DFT results

transition-state theory on optB88-vdW//r2SCAN+rVV10 predicts that the reaction OH* + Hthd → thd* + H2O (Hthd = 2,2,6,6-tetramethyl-3,5-heptanedione (enol)) on amorphous Al2O3 with 7.2 OH per nm² (2.22 nm² cell, gas at 10 Pa) (remark: r2SCAN+rVV10 missed its lab check on sticking probabilities; one patch of a glass that a learned potential made; the slab has a lower form) has a log10 of the net rate per site in s⁻¹ at 150 °C, ignoring competing reactions of 4.2, a log10 of the net rate per site in s⁻¹ at 250 °C, ignoring competing reactions of 4.2, a log10 of the net rate per site in s⁻¹ at 350 °C, ignoring competing reactions of 4.1 and a log10 of the net rate per site in s⁻¹ at 450 °C, ignoring competing reactions of 3.7.
transition-state theory on optB88-vdW//r2SCAN+rVV10 predicts that the reaction O-H* + Hf(NEtMe)4 → O-Hf(NEtMe)3* + HNEtMe (Hf(NEtMe)4 = tetrakis(ethylmethylamido)hafnium) at a full inhibitor layer of (dimethylamino)trimethylsilane (bound by SiMe3(NMe2) + H* → SiC3H9* + C2H7N; 2.8 per nm²) on a-SiO2 with a surface OH coverage of 4.1 per nm² (1.45 nm² surface unit cell, gas-phase pressure of 10 Pa) (remark: not checked against measurements; an unconfirmed saddle; one patch of a glass that a learned potential made; the separated products may be too high; the slab has a lower form; with estimated vibrations) has a log10 of the net rate per site in s⁻¹ at 150 °C, ignoring competing reactions of -18.4, a log10 of the net rate per site in s⁻¹ at 250 °C, ignoring competing reactions of -16.4 and a log10 of the net rate per site in s⁻¹ at 350 °C, ignoring competing reactions of -15.0.
transition-state theory on r2SCAN+rVV10 gives the reaction HfCp(NMe2)3 → Hf(C5H5)(NMe2)2* + NMe2* (HfCp(NMe2)3 = (cyclopentadienyl)tris(dimethylamido)hafnium) at a full inhibitor layer of trimethylamine (bound by NMe3 → C3H8N* + ½ H2; 3.2 per nm²) on clean Ru(0001) (1.57 nm² surface unit cell, gas-phase pressure of 10 Pa) (remark: not checked against measurements; a product has no bond to the surface, and might desorb; from a constrained structure, not a true saddle; other bonds change too; the inhibitors move aside, over an unknown barrier; the product can fall back, so it assumes a further step that takes 1 s; with estimated vibrations) a log10 of the net rate per site in s⁻¹ at 150 °C, ignoring competing reactions of -28.5, a log10 of the net rate per site in s⁻¹ at 250 °C, ignoring competing reactions of -26.8 and a log10 of the net rate per site in s⁻¹ at 350 °C, ignoring competing reactions of -25.7.
transition-state theory on optB88-vdW//r2SCAN+rVV10 predicts that the reaction FC6H4NH2 → C6H5FN* + H* (by C-H scission) on clean Mo(110) (1.12 nm² surface unit cell, gas-phase pressure of 10 Pa) (remark: r2SCAN+rVV10 missed its lab check on sticking probabilities; assumes that the H is carried off; with estimated vibrations) has a log10 of the net rate per site in s⁻¹ at 150 °C, ignoring competing reactions of 4.0, a log10 of the net rate per site in s⁻¹ at 250 °C, ignoring competing reactions of 4.3, a log10 of the net rate per site in s⁻¹ at 350 °C, ignoring competing reactions of 4.3 and a log10 of the net rate per site in s⁻¹ at 450 °C, ignoring competing reactions of 4.3.
transition-state theory on r2SCAN+rVV10 gives the reaction HexSH → C6H13S* + H* (by S-H scission, with the H going to the surface's N; HexSH = hexanethiol) on clean TiN (100) facet (1.16 nm² surface unit cell, gas-phase pressure of 10 Pa) (remark: this method missed its lab check on sticking probabilities; crowded by its periodic images; the product can fall back, so it assumes a further step that takes 1 s) a log10 of the net rate per site in s⁻¹ at 150 °C, ignoring competing reactions of 0.5, a log10 of the net rate per site in s⁻¹ at 250 °C, ignoring competing reactions of -2.0, a log10 of the net rate per site in s⁻¹ at 350 °C, ignoring competing reactions of -4.0 and a log10 of the net rate per site in s⁻¹ at 450 °C, ignoring competing reactions of -5.5.
transition-state theory on r2SCAN+rVV10 predicts that the reaction Mo(NMe2)4 → C8H23MoN4* + H* (by C-H scission; Mo(NMe2)4 = tetrakis(dimethylamido)molybdenum) on clean Co(0001) (0.84 nm² surface unit cell, gas-phase pressure of 10 Pa) (remark: this method missed its lab check on sticking probabilities; crowded by its periodic images; with estimated vibrations) has a log10 of the net rate per site in s⁻¹ at 150 °C, ignoring competing reactions of 4.2, a log10 of the net rate per site in s⁻¹ at 250 °C, ignoring competing reactions of 4.1, a log10 of the net rate per site in s⁻¹ at 350 °C, ignoring competing reactions of 4.1 and a log10 of the net rate per site in s⁻¹ at 450 °C, ignoring competing reactions of 4.1.
transition-state theory on optB88-vdW//r2SCAN+rVV10 predicts that the reaction O-H* + MoCl5 → O-MoCl4* + HCl at a full inhibitor layer of 3-hexyne (bound by hexyne + H* → C6H11*; 2.5 per nm²) on a-HfO2 with a surface OH coverage of 6.7 per nm² (1.19 nm² surface unit cell, gas-phase pressure of 10 Pa) (remark: not checked against measurements; an unconfirmed saddle; one patch of a glass that a learned potential made; the adsorbed precursor is ionized, so this holds only at about one per cell; with estimated vibrations) has a log10 of the net rate per site in s⁻¹ at 250 °C, ignoring competing reactions of -0.3, a log10 of the net rate per site in s⁻¹ at 400 °C, ignoring competing reactions of -0.4 and a log10 of the net rate per site in s⁻¹ at 550 °C, ignoring competing reactions of -0.5.
transition-state theory on r2SCAN+rVV10 predicts that the reaction O-H* + Hf(MeCp)2Me(OMe) → O-Hf(MeCp)2(OMe)* + CH4 (Hf(MeCp)2Me(OMe) = methoxo(methyl)bis(methylcyclopentadienyl)hafnium) on OH-terminated a-WO3 (4.1 OH/nm²) as a model for tungsten native oxide (1.46 nm² surface unit cell, gas-phase pressure of 10 Pa) (remark: this method missed its lab check on sticking probabilities; an approximate top, which may be no true saddle; one patch of a glass that a learned potential made) has a log10 of the net rate per site in s⁻¹ at 150 °C, ignoring competing reactions of 4.1, a log10 of the net rate per site in s⁻¹ at 250 °C, ignoring competing reactions of 4.1, a log10 of the net rate per site in s⁻¹ at 350 °C, ignoring competing reactions of 3.9 and a log10 of the net rate per site in s⁻¹ at 450 °C, ignoring competing reactions of 3.4.
transition-state theory on optB88-vdW//r2SCAN+rVV10 gives the reaction Hf(OtBu)4 → C16H35HfO4* + H* (by C-H scission; Hf(OtBu)4 = tetrakis(tert-butoxo)hafnium) at a full inhibitor layer of aniline (bound by aniline → C6H6N* + ½ H2; 5.4 per nm²), less one molecule per cell, on clean Cu(111) (1.48 nm² surface unit cell, gas-phase pressure of 10 Pa) (remark: not checked against measurements; assumes that the H is carried off; with estimated vibrations) a log10 of the net rate per site in s⁻¹ at 150 °C, ignoring competing reactions of -29.2, a log10 of the net rate per site in s⁻¹ at 250 °C, ignoring competing reactions of -24.7 and a log10 of the net rate per site in s⁻¹ at 350 °C, ignoring competing reactions of -21.5.
transition-state theory on r2SCAN+rVV10 gives the reaction [CH3S]* + Mo(CO)6 → [CH3S]Mo(CO)5* + CO at a full inhibitor layer of methanethiol (bound by MeSH → CH3S* + ½ H2; 8.1 per nm²) on clean W(110) (1.48 nm² surface unit cell, gas-phase pressure of 10 Pa) (remark: not checked against measurements; a higher saddle may lie on the way; a product has no bond to the surface, and might desorb; from a constrained structure, not a true saddle; with estimated vibrations) a log10 of the net rate per site in s⁻¹ at 150 °C, ignoring competing reactions of -32.3, a log10 of the net rate per site in s⁻¹ at 250 °C, ignoring competing reactions of -26.7 and a log10 of the net rate per site in s⁻¹ at 350 °C, ignoring competing reactions of -22.8.
transition-state theory on HSE06-D3(BJ)//r2SCAN+rVV10 gives the reaction N-[C3H7Cl2Si]* + Hf(NMe2)4 → N-Hf(NMe2)3* + [C3H7Cl2Si]NMe2 (Hf(NMe2)4 = tetrakis(dimethylamido)hafnium) at a full inhibitor layer of trichloro(propyl)silane (bound by Si(nPr)Cl3 + H* → SiC3H7Cl2* + HCl; 2.6 per nm²) on a-Si3N4 with an areal density of 4.3 per nm² for NH2 and 4.3 per nm² for NH (1.16 nm² surface unit cell, gas-phase pressure of 10 Pa) (remark: not checked against measurements; from a constrained structure, not a true saddle; its edge-sharing tetrahedra may be unusually reactive; one patch of a glass that a learned potential made; the final products' energy is unknown; the slab has a lower form; with estimated vibrations) a log10 of the net rate per site in s⁻¹ at 150 °C, ignoring competing reactions of -68.4, a log10 of the net rate per site in s⁻¹ at 250 °C, ignoring competing reactions of -56.6 and a log10 of the net rate per site in s⁻¹ at 350 °C, ignoring competing reactions of -48.6.
transition-state theory on ωB97M-V//r2SCAN+rVV10 predicts that the reaction [C2H3O2]* + HfCl4 → Cl* + [C2H3O2]HfCl3* at a full inhibitor layer of acetic acid (bound by AcOH + OH* → C2H3O2* + H2O; 4.1 per nm²) on OH-terminated a-MoO3 (4.1 OH/nm²) as a model for molybdenum native oxide (1.46 nm² surface unit cell, gas-phase pressure of 10 Pa) (remark: not checked against measurements; a lower path may exist; a structure isn't fully relaxed; a surface atom is drawn up, over an unknown barrier; from a constrained structure, not a true saddle; in the adsorbed product the ligand only bridges to the surface; one patch of a glass that a learned potential made; other bonds change too; the product can fall back, so it assumes a further step that takes 1 s; the reference layer relaxed to a lower form; with estimated vibrations) has a log10 of the net rate per site in s⁻¹ at 150 °C, ignoring competing reactions of -3.6, a log10 of the net rate per site in s⁻¹ at 250 °C, ignoring competing reactions of -4.1 and a log10 of the net rate per site in s⁻¹ at 350 °C, ignoring competing reactions of -5.7.